Simulation summary

At the r2SCAN level, the point defect Ga_Pt in cubic lithium hexahydridoplatinate(IV) [Fm-3m, cubic] (1 in every 8 substituted) (remark: doubtful) shows a substitution energy E_sub of 5.20 eV.
At the r²SCAN+SOC level, the neutral point defect Mg_Sn (site 2 of 4) in tetragonal MgLa2Sn9 [P4/mmm, tetragonal] (supercell of 24 atoms) shows a DOS near E_F (about ±0.4 eV) of 0.489 states/eV per atom.
According to BLYP, a (110)-oriented slab of LaCu2SnSb (~9 Å thick ({100} of the parent tetragonal lattice), outermost Cu replaced by Ag) (remark: doubtful) has a DOS near E_F (about ±0.2 eV) of 0.421 states/eV per atom.
According to BLYP, the point defect Sn_Si in tetragonal LaScRhSi2 [I-4m2, tetragonal] (1 in every 10 substituted) has a DOS near E_F (about ±0.4 eV) of 0.444 states/eV per atom.
At the HISS level, the neutral point defect V_Cl (site 2 of 2) in rhombohedral CsScTl2Cl6 [R3, rhombohedral] (supercell of 30 atoms) (remark: doubtful: the run may have ended in a false, metastable or unconverged electronic or spin state) shows a theoretical widest band gap in the vicinity of the Fermi level of 4.795 eV, a theoretical energy gap between occupied and unoccupied states of 0.000 eV and a largest on-site spin moment of 0.372 μ_B.
According to r2SCAN, the point defect Cu_Au in trigonal Sc3PtAu2In3 [P31m, trigonal] (1 in every 6 substituted) has a DOS near E_F (about ±0.4 eV) of 0.433 states/eV per atom.
According to PBEsol, monoclinic NiZn13 [C2/m, monoclinic] has a DOS near E_F (about ±0.4 eV) of 0.234 states/eV per atom, a G_VRH of 18.34 GPa, a VRH Young's modulus of 51.36 GPa, a polycrystalline Poisson's ratio ν (Hill average) of 0.401, a longitudinal wave speed c_L in a polycrystal of 3.749 km s⁻¹ and a polycrystalline shear wave velocity of 1.527 km s⁻¹.
At the r2SCAN level, the neutral point defect Au_Cu in cubic CuAuSn [F-43m, cubic] (supercell of 24 atoms) shows an average outward displacement of the defect's nearest neighbors of 0.133 Å and a largest atomic shift in the host crystal of 0.173 Å.